First-principles data

r2SCAN gives a silicon interstitial in rutile MgF2 [P42/mnm] a nearest-neighbor Si-F distance (charge state +4) of 1.67 Å, a nearest-neighbor Si-F distance (charge state +1) of 1.81 Å, a nearest-neighbor Si-F distance (charge state 0) of 1.93 Å, a nearest-neighbor Si-F distance (charge state -1) of 1.75 Å, a nearest-neighbor Si-F distance (charge state -2) of 2.11 Å and a nearest-neighbor Si-Mg distance (charge state -3) of 2.48 Å.
r2SCAN gives Si on F's site in CaF2 [Fm-3m] a nearest-neighbor Si-F distance (charge state +5) of 1.69 Å, an off-center distance of the Si dopant, charge state +5 of 1.74 Å, a nearest-neighbor Si-F distance (charge state +3) of 1.71 Å, an off-center distance of the Si dopant, charge state +3 of 2.08 Å, a nearest-neighbor Si-F distance (charge state +2) of 1.77 Å and an off-center distance of the Si dopant, charge state +2 of 1.84 Å.